[r2SCAN ΔSCF on r2SCAN+rVV10 geometries] TiN(111), with a full layer of NH in the places of the next N, C atom (bonded to 2 H, C and Al; one of 3 alike) of intact adsorbed AlEt3, coverage 1.08 per nm² (remark: its lab check passed, but had no case like this; an idealized termination; the hole is probably overscreened in this small cell): core-level C 1s binding energy (from the Fermi level, calibrated to one measured line) = 283.77 eV
[RPBE//rev-vdW-DF2] elementary step *CH3CH(CH)O → *CH3CHCH + *O on the Si/Ti-terminated (131) facet of TiSi2 (C54 structure, a < b < c) (remark: not checked against measurements): reaction energy (each species adsorbed separately) = -1.13 eV
[r2SCAN] Ge, pair made of a S substitutional and a C substitutional (S_Ge–C_Ge), in its lowest form at each charge: lowest principal value of the elastic dipole (positive if it expands the crystal) (charge +1, Fermi level at the valence band top) = -13.2 eV, middle principal value of the elastic dipole (positive if it expands the crystal) (charge +1, Fermi level at the valence band top) = -13.2 eV, highest principal value of the elastic dipole (positive if it expands the crystal) (charge +1, Fermi level at the valence band top) = 4.8 eV
[harmonic transition-state theory on r2SCAN+rVV10//rev-vdW-DF2] the reaction Ru(Me-amd)2(CO)2* → Ru(Me-amd)2(CO)* + CO* on Ru(10-15) precovered with 5.9 Si per nm², 1.69 nm² cell, Me-amd: N,N'-dimethylacetamidinate (remark: the same calculation in rev-vdW-DF2 missed its lab check on clean surfaces' barriers; an adsorbed state may be short-lived; no saddle, as the path falls straight to the products; may be too fast, as any rise to the separated fragments isn't counted): log10 of the forward rate constant in s⁻¹ (200 °C) = 12.5, log10 of the forward rate constant in s⁻¹ (300 °C) = 12.6, log10 of the forward rate constant in s⁻¹ (400 °C) = 12.6
[r2SCAN] TiO2 [No. 136], (101) cleavage, rutile-type structure, cut between atomic planes 0.97 Å apart, with O outermost on both sides (remark: not checked against measurements): rigid work of separation (both faces together, unrelaxed) = 3.94 J/m², peak traction (in rigid separation) = 33.7 GPa, opening at the peak traction = 0.41 Å, rigid work of separation per broken bond = 1.55 eV
[r2SCAN+rVV10] short-circuited TiN(111)/Pca2_1-ZrO2(001)/TiN(111) heterostructure with each electrode terminated by its Ti plane, 8 cation planes thick, rock-salt TiN strained to fit the film, abrupt single-domain model, polarization counted from cubic fluorite, with 1/2 O removed for each outermost cation at its top interface, at the top electrode (remark: this method missed its lab check; a band edge is near the Fermi level in r2SCAN+rVV10, so carriers may spill into the film; includes any change in the interface's bonding): effective screening length = 0.057 Å
[HSE06 on r2SCAN+rVV10 geometries] a bilayer of GaSe-type In2SeTe (Se-In-In-Te from the bottom) in AbbA BccB stacking, sites lettered from the bottom, anions in capitals (remark: not checked against measurements): theoretical band gap = 1.52 eV
[r2SCAN+rVV10] β-Si3N4(0001) with 6.0 NH2/nm² and 6.0 NH/nm², band of the twist of NH2 bonded to Hf and Si (mixed with the wag of NH2 bonded to Hf and Si; the higher in wavenumber of 2 such; one mode per cell) at the reacting site after the step N-HfCl2(NH2)* + NH3 → N-HfCl(NH2)2* + HCl (earlier: HfCl4 binds at N-H and loses Cl as HCl, then NH3 replaces the grafted group's Cl with NH2, releasing HCl), 1.5 nm² cell (remark: not checked against measurements; the product may have lower forms): infrared intensity (per cell, field normal to the surface) = 12 km/mol